We ran r2SCAN on Hf3SnO8 (Cmmm) (remark: doubtful) and found that its hole mass (harmonic mean over directions) is 0.857 m_e.
When AgZnGaS3 (Cm) is calculated with LDA (remark: doubtful), the hole mass (harmonic mean over directions) is 1.099 m_e.
We ran WC on CsBrF2 (R-3m, No. 166) (constrained to the CsClF2 lattice) (remark: doubtful) and found that its hole mass (harmonic mean over directions) is 3.465 m_e.
We ran LDA on CH3N3O2S (P-1) (+1% uniaxial strain along [001]) and found that its hole mass (harmonic mean over directions) is 4.870 m_e.
We ran r2SCAN on Cu2HgTiS4 (I-42m, No. 121) (+0.75% [100] uniaxial strain) (remark: doubtful) and found that its hole mass (harmonic mean over directions) is 0.971 m_e.
We ran r2SCAN on Ga4AlN2As3 (Imm2) (remark: doubtful) and found that its hole mass (harmonic mean over directions) is 0.156 m_e.
When Lu6UO12 (R-3, No. 148) is calculated with PBEsol+U+D3(BJ)-ATM (remark: doubtful), the hole mass (harmonic mean over directions) is 2.392 m_e.
We ran r²SCAN+D3(BJ) on C14H12O8S4 (P-1, No. 2) (-2% (001) biaxial strain) and found that its hole mass (harmonic mean over directions) is 2.049 m_e.
We ran PBEsol on Rb2NbSeCl5 (I4mm, No. 107) and found that its hole mass (harmonic mean over directions) is 1.234 m_e and its median energy of the optical transitions is 5.489 eV.
We ran GLLB-SC on Cd5BeSSe5 (P3m1) and found that its hole mass (harmonic mean over directions) is 0.354 m_e.
We ran r²SCAN+D3(BJ) on C4H8N2O3 (P21, No. 4) and found that its hole mass (harmonic mean over directions) is 2.357 m_e.
When pyrochlore-type indium disilicate (at p = 5 GPa) is calculated with SCAN+rVV10, the hole mass (harmonic mean over directions) is 1.584 m_e.
When BeHg4S5 (R3m, No. 160) is calculated with r2SCAN (remark: doubtful: the gap is so narrow that the bands may be inverted), the hole mass (harmonic mean over directions) is 0.110 m_e.
When BeMg3S2Se2 (R3m) is calculated with OFR2, the hole mass (harmonic mean over directions) is 0.641 m_e.
When CaTiPb2O6 (P4mm, No. 99) is calculated with r2SCAN, the hole mass (harmonic mean over directions) is 0.749 m_e.
When Ba3MoS6 (C2/m, No. 12) is calculated with TASK (remark: doubtful), the hole mass (harmonic mean over directions) is 0.966 m_e.